* VTe2 [P-3m1]: rev-vdW-DF2 DOS within ~0.4 eV of EF 0.849 states/eV per atom, spin polarization P close to the Fermi level 21.20 %, maximum spin magnetic moment on a single atom 0.785 μB